Computed values

r2SCAN gives CuPd2S4 in No. 65 a NN Cu–S separation of 2.25 Å and a NN Pd–S separation of 2.37 Å.

r2SCAN gives Y2IrSi3 in No. 69 a maximum ρλ over the transport axes of 40.1 ×10⁻¹⁶ Ω m².

r2SCAN predicts that Sr2Cu2Sn in No. 71 has a heat of formation of -0.33 eV atom⁻¹.

r2SCAN gives Sc4In3Al in No. 123 a calculated bandgap of 0.00 eV.

r2SCAN gives Th2In in No. 140 a maximum ρλ over the transport axes of 22.5 ×10⁻¹⁶ Ω m².

r2SCAN predicts that RuRh3Zn2 in No. 123 has an imaginary part of the interband dielectric function at 3 eV of 15 and an imaginary part of the interband dielectric function at 5 eV of 5.6.

r2SCAN+U shifted to the HSE06 gap predicts that Eu2ZnNiO6 in P21/c has a n_∞ of 2.58, a high-frequency dielectric constant ε_∞ of 6.66, a real refractive index (589 nm) of 2.82, an optical anisotropy Δn in the long-wavelength limit of 0.055, a birefringence at 589 nm of 0.083 and a threshold energy for direct absorption of 1 per micrometer of 2.77 eV.

r2SCAN+U gives inverse spinel nickel gallium oxide in No. 74 a separation of the two highest valence bands in the VBM spin channel of 0.22 eV.